{"compound": "Cs2IBr3", "space_group": "Cm", "method": "CAM-B3LYP", "Hill-averaged shear modulus G_H [GPa]": 2.09, "VRH-averaged elastic modulus E [GPa]": 5.65, "frequency of the highest optical mode at Γ in the computed cell [1/cm]": 211.4, "Poisson's ratio (Voigt–Reuss–Hill average)": 0.349, "longitudinal wave speed c_L in a polycrystal [km/s]": 1.659, "v_t (polycrystal) [km/s]": 0.799}
{"compound": "Cs2PdSeTe", "space_group": "Imm2", "system": "neutral copper interstitial (Cu_i), 35-atom host supercell", "method": "r2SCAN+D3(BJ)-ATM", "calculated largest energy gap near the Fermi level [eV]": 1.017, "calculated energy gap between occupied and unoccupied states [eV]": 0.000}
{"compound": "iron pyroborate (Fe2B2O5)", "space_group": "P-1", "system": "neutral oxygen vacancy (VO) (site 2 of 5), pure-element reservoirs, 36-atom supercell", "method": "HSE06", "remark": "doubtful: it includes the strain energy of another functional's geometry", "formation energy [eV]": 5.09}
{"compound": "CLa6O5", "space_group": "C2/m", "method": "r²SCAN", "lattice parameter a [Å]": 6.379, "b-axis length [Å]": 11.06, "unit-cell edge length c [Å]": 6.393}
{"compound": "Ti2Ta2Ge3Si5", "space_group": "C2", "system": "neutral Ti vacancy (next to 4 Ge, 6 Si and 4 Ta), 24-atom cell, from the pure elements", "method": "r2SCAN+SOC", "remark": "doubtful: it includes the strain energy of another functional's geometry", "formation energy [eV]": 3.55}
{"compound": "Ti4Co", "space_group": "I4/m", "system": "(100) surface, 10.5 Å film", "method": "BEEF-vdW", "density of electronic states g(E) within roughly 0.2 eV on either side of the Fermi level [states/eV per atom]": 1.280}
{"compound": "ordered In0.5Ga0.5S0.5Te0.5", "space_group": "P-3m1", "method": "MACE-MPA-0+D3(BJ) (machine-learned potential)", "compression modulus [GPa]": 21}
{"compound": "Ag3AsSe4", "space_group": "P-43m", "system": "neutral silver on the arsenic site (AgAs), pure-element reservoirs, 32-atom supercell", "method": "GGA-PBEsol", "formation energy [eV]": 0.80}
{"compound": "Pd4V5W3", "space_group": "I4mm", "method": "HSE06", "ΔH_f [eV/atom]": -0.10}
{"compound": "CrGeZr", "space_group": "P31m", "system": "neutral zirconium on the chromium site (ZrCr), 27-atom host supercell", "method": "HSE06", "density of electronic states g(E) within roughly 0.4 eV on either side of the Fermi level [states/eV per atom]": 0.437, "spin polarization near the Fermi level [%]": -25.14, "total magnetization of the cell [μ_B]": 18.76, "max. atomic spin moment m_s [μ_B]": 3.302}
{"compound": "W5Mo4", "space_group": "C2/m", "system": "(100) surface, 18.9 Å film", "method": "r²SCAN", "surface energy γ [J m-2]": 4.11}
{"compound": "In6MgSn2 (0001) surface", "space_group": "P-3m1", "system": "film 9.9 angstroms in thickness", "method": "GGA-PBEsol", "remark": "doubtful", "surface energy γ [J m-2]": 0.53}
{"compound": "AlFeMn2", "space_group": "F-43m", "method": "r²SCAN", "lattice parameter a [Å]": 5.980}
{"compound": "AuKPRb", "space_group": "Ama2", "system": "substitutional silicon impurity at the phosphorus site (SiP), 1/8 substitution", "method": "r2SCAN+rVV10", "remark": "doubtful: it includes the strain energy of another functional's geometry", "energy of substitution [eV]": 1.72}
{"compound": "Ta2CrWN2", "space_group": "P4mm", "method": "SCAN+rVV10", "cell volume per atom [Å³ per atom]": 11.5}
{"compound": "ordered RbO2I0.25Cl0.75", "space_group": "Imm2", "method": "HSE06", "ΔE_mix vs. Cmcm RbO2Cl and Cmcm RbO2I [meV/atom]": 8.310}
{"compound": "BiInSn (11-20) surface", "space_group": "P3m1", "system": "film 6.8 angstroms in thickness", "method": "HSE06", "WF [eV]": 3.88}
{"compound": "NaCN4H3O", "space_group": "Pmma", "system": "substitutional boron impurity at the carbon site (BC), 1/4 substitution", "method": "MS-B86bl", "total magnetization of the cell [μ_B]": 1, "max. atomic spin moment m_s [μ_B]": 0.148}
{"compound": "AsMg4NSb", "space_group": "Cmcm", "method": "HSE06", "remark": "doubtful: it includes the strain energy of another functional's geometry", "ΔH_f [eV/atom]": -0.57}
{"compound": "BaMnGa3", "space_group": "P4/mmm", "method": "GAM", "max. atomic spin moment m_s [μ_B]": 2.696}
{"compound": "IrNi5Rh2", "space_group": "I4/mmm", "system": "neutral rhodium on the iridium site (RhIr), pure-element reservoirs, 32-atom supercell", "method": "r2SCAN+rVV10", "formation energy [eV]": -0.01}
{"compound": "Al5CuTi", "space_group": "R3m", "system": "substitutional germanium impurity at the aluminum site (GeAl) (site 4 of 5), 1/20 substitution", "method": "r²SCAN", "lattice parameter a [Å]": 2.815, "unit-cell edge length c [Å]": 47.36, "mean dopant-site bond length (CN = 12) [Å]": 2.836, "relative change in volume per atom [%]": 0.232}
{"compound": "Hg4Se3Te3Zn2", "space_group": "Pm", "system": "substitutional sulfur impurity at the selenium site (SSe) (site 1 of 3), 1/6 substitution", "method": "PET-OMat-S+D3(BJ) (machine-learned potential)", "energy of substitution [eV]": -0.13}
{"compound": "IrO8V2W (100) surface", "space_group": "Imm2", "system": "film 9.8 angstroms in thickness", "method": "GGA-PBEsol", "surface energy γ [J m-2]": 1.02}
{"compound": "Cl6GeRbSc (11-20) surface", "space_group": "P312", "system": "film 10.0 angstroms in thickness", "method": "r²SCAN", "calculated electronic band gap [eV]": 3.49}
{"compound": "Cd2MgS2Se", "space_group": "Imm2", "method": "r2SCAN+SOC", "calculated E_g (direct) [eV]": 1.885}
{"compound": "AuInO2", "space_group": "R-3m", "system": "neutral Au interstitial, 28-atom cell", "method": "vdW-DF-cx", "density of electronic states g(E) within roughly 0.4 eV on either side of the Fermi level [states/eV per atom]": 0.079}
{"compound": "Ag2InZr (110) surface", "space_group": "P4mm", "system": "film 9.0 angstroms in thickness", "method": "HSE06", "calculated electronic band gap [eV]": 0.00}
{"compound": "ordered Mg0.5Zn0.5O (100) surface", "space_group": "P4/nmm", "system": "film 7.5 angstroms in thickness", "method": "r2SCAN+rVV10", "electron affinity χ [eV]": 3.57}
{"compound": "PtAl4Ge", "space_group": "P4/mmm", "system": "(101) surface, 10.3 Å film", "method": "HSE06", "calculated electronic band gap [eV]": 0.00}
{"compound": "MoSi4TiW2", "space_group": "Pmm2", "system": "substitutional chromium impurity at the tungsten site (CrW) (site 3 of 4), 1/8 substitution", "method": "r²SCAN", "lattice parameter a [Å]": 3.116, "b-axis length [Å]": 7.441, "unit-cell edge length c [Å]": 10.06, "mean dopant-site bond length (CN = 6) [Å]": 2.495, "relative change in volume per atom [%]": -1.330}
{"compound": "YSc4CuS8", "space_group": "R3m", "system": "neutral Sc vacancy (4-fold site), 28-atom cell", "method": "r²SCAN", "average outward movement of the atoms coordinating the defect site [Å]": 0.032, "largest host-atom relaxation distance [Å]": 0.145}